DFT results

[r²SCAN with semicore states] amorphous indium gallium zinc oxide with an atomic ratio of In:Ga:Zn = 2:1:3, O atom (bonded to 3 In at 2.09 to 2.14 Å), melt-quench model no. 6, without defects (remark: such values missed their lab check; a learned potential made the glass): ¹⁷O C_Q = 5.20 MHz
[ωB97M-V/C-PCM//B3LYP-D4] HF-induced Si–Si bond scission in the silicon model cluster SiH(SiH₃)₂–SiH₃ in the aqueous phase, no additional explicit H2O molecules, 1 mol/L etchant, direct route without an adduct (remark: this method missed its lab check; the change with temperature is unreliable): base-10 logarithm of the per-bond Eyring rate in s⁻¹ at 80 °C and an etchant concentration of 1 mol L⁻¹ = -16.3
[r²SCAN+rVV10] single Pt atom adsorbed on a pseudomorphic Cu single layer on Pt(111) (remark: this method missed its lab check on metal adatoms; the program warned about an electronic state; the added element's arrangement is assumed): adsorption energy relative to the free atom (negative = bound) = -5.110 eV
[ωB97X-D3(BJ)] reactant complex of the gas-phase protolysis Cu(dmap)2 + N2H4 → Cu(NH2NH)(dmap) + Hdmap, doublet; Hdmap: 1-dimethylamino-2-propanol, dmap: 1-dimethylamino-2-propoxide: copper–oxygen distance for the bond that the reaction cleaves = 1.92 Å, Mayer bond index of the Cu-O bond that the reaction cleaves = 1.00, hydrogen–nitrogen distance for the bond that the reaction cleaves = 1.02 Å, Mayer bond index of the H-N bond that the reaction cleaves = 0.97, separation of the copper and nitrogen atoms between which the reaction forms a bond = 2.30 Å, Mayer bond order (MBO) of the Cu–N bond created during the reaction = 0.27
[transition-state theory on rev-vdW-DF2//r²SCAN+rVV10] fluorinated bixbyite In2O3(111), with 10.1 F per nm², etch step HF(g) → F (on 1 In) + H (on 1 O) (HF splitting its H-F bond, starting over In and O), 1.78 nm² cell (remark: not checked against measurements; a higher saddle may lie on the way; the surface has many forms, and lower ones may exist): log10(rate/s⁻¹) per free site, from the gas at 1 Torr and 600 °C = 4.3, log10 of the rate coefficient in s⁻¹ for crossing the activation barrier from the adsorbed state, 25 °C = 2.7, log10 of the rate coefficient in s⁻¹ for crossing the activation barrier from the adsorbed state, 250 °C = 7.1, log10 of the rate coefficient in s⁻¹ for crossing the activation barrier from the adsorbed state, 600 °C = 9.5
[r²SCAN with semicore states] In-Ga-O in the amorphous phase (In:Ga at. ratio 1:5), Ga atom (bonded to 5 O at 1.85 to 2.30 Å), melt-quench model no. 6, without defects (remark: such values missed their lab check; a learned potential made the glass; the sign means little, as η is near 1): ⁷¹Ga QCC (C_Q) = -10.7 MHz
[DD-RSH-CAM] ZrSiO4 (I41/amd), B on Si's site (remark: the carriers may be the host's own; a charge may not be stable; a further charge may be stable; this method missed its lab check): upper limit of the stable charge-state range = 2 e
[rev-vdW-DF2] Ni(CH₂CHCH₂)₂* → Ni(CH₂CHCH₂)(CH₂CCH₂)* + H* on the Ni-terminated (100) surface of δ-Ni₂Si (b < a < c setting) with 2.9 N(CH₃)₂/nm² preadsorbed, supercell area of 1.05 nm² (remark: this method missed its lab check on clean surfaces' barriers; the layer rearranges into a higher form than its reference, and a lower one may exist; it binds differently on the clean surface): ETS(covered) − ETS(clean), both relative to the gas phase = 1.47 eV
[LAK on r²SCAN geometries] Ga-Zn-O in the amorphous phase (Ga:Zn at. ratio 1:5), O atom (bonded to 2 Ga and 1 Zn at 1.84 to 1.94 Å), melt-quench model no. 7, without defects (remark: such values missed their lab check; a learned potential made the glass): ¹⁷O C_Q = 5.05 MHz
[r²SCAN on r²SCAN+rVV10 geometries] SiO₂(101) (α-cristobalite, single SiOH: 4.9 nm⁻²), surface O atom (bonded to H and Si, and to Al of the adsorbate; 0.1 Å below the adsorbate-free surface's top heavy atom) beside the adsorbed product of the step O-AlEt2* + O3 → O-AlEt(CH2CH2-OOOH)* (earlier: AlEt3 monomer binds at O-H and loses Et as C2H6), adsorbed at a surface density of 0.61 × 10¹⁴ per cm² (remark: the product may have lower forms): Bader charge on O in the ground state = -1.53 e, atoms-in-molecules (AIM) charge on O with the core vacancy present and its charge counted = -1.07 e
[r²SCAN] Ti (#194), free-standing wire, 0.87 nm across and running along [2-1-10],, longitudinal transport at 300 K, 10 atoms per period (remark: not checked against measurements; magnetic here, unlike the bulk, perhaps spuriously; functionals differ widely on its moments; a lower magnetic state may have been missed): ballistic conductance at E − EF = -0.2 eV = 6.12 G₀, ballistic conductance at E − EF = -0.1 eV = 6.32 G₀, ballistic conductance at E − EF = +0.1 eV = 5.40 G₀, ballistic conductance at E − EF = +0.2 eV = 3.73 G₀
[LAK on r²SCAN geometries] Ga-Zn-O in the amorphous phase (Ga:Zn at. ratio 5:1), H atom (of a hydroxyl; nearest O at 0.990 and 2.52 Å; its O has Ga at 1.88 Å (which has 5 O), Ga at 2.09 Å (5 O)) at interstitial H (charge -1; as a hydroxyl; nearest metals Zn at 2.3 Å, Ga at 2.3 Å, Ga at 2.4 Å, Ga at 2.7 Å and Ga at 3.0 Å) (remark: such values missed their lab check, which had only other elements; a learned potential made the glass; metals trap two of the electrons; includes a lasting rearrangement of the glass): C_Q(²H) = 0.224 MHz, asymmetry ηQ of the quadrupole coupling tensor = 0.07
[HSE06-D3(BJ)//r²SCAN+rVV10] clean InN(000-1)-2×2 with In adatoms, reaction C3H8(g) → CH(CH3)2* + H* (dissociative adsorption; CH(CH3)2 goes to the In adatom and H to the N rest atom) at an adatom and the nearest rest atom (bare In and bare N), 1.30 nm² cell (remark: r2SCAN+rVV10 missed its lab check on barriers; a spin crossing wasn't calculated): barrier height referenced to the adsorbed state = 0.42 eV, apparent barrier referenced to separated reactants = -0.11 eV, energy barrier of the reverse step = 2.46 eV, effective energy barrier (largest climb from any state to any later state on the path) = 0.42 eV
[r²SCAN+SOC] Nb₅B₆ (#65), axes labelled so that a is shorter than b (remark: not checked against measurements): spin-summed Fermi surface area = 24.1 Å⁻², ⟨vF⟩ = 6.50 ×10⁵ m/s, density of states at the Fermi level = 0.269 states/(eV atom)
[r²SCAN on HSE06 geometries] monoclinic ZrO2 (P21/c), W on Zr's site, charge -1, spin 3/2, about C1 symmetry, nucleus: W with 6 O at 2.03 to 2.23 Å, part of the defect and with the most spin (remark: transition-metal guests' couplings missed their lab check; the orbital term is left out, and may be large; the isotropic part lacks core polarization; in a test radical the isotropic part was over 25% off the all-electron value): b(¹⁸³W) (hyperfine tensor with A∥ = a + 2b) = 1.22 MHz
[HSE] AlN, Li-on-Al substitution next to a Sc-on-Al substitution, charge 0, spin 1, about Cs symmetry, nucleus: N with 3 Al at 1.88 to 1.91 Å and 1 Li at 2.16 Å, with the most spin, mean of 2 alike: isotropic ¹⁴N hfcc = 10.2 MHz, axial part b of the ¹⁴N hyperfine interaction (A∥ = a_iso + 2b) = 17.0 MHz, quadrupolar coupling constant CQ for nitrogen-14 = 5.38 MHz, asymmetry of the EFG tensor = 0.02, site spin magnetisation (Voronoi-cell integration) = 0.727 electrons, s-orbital spin population in the atom's PAW sphere = 0.017 electrons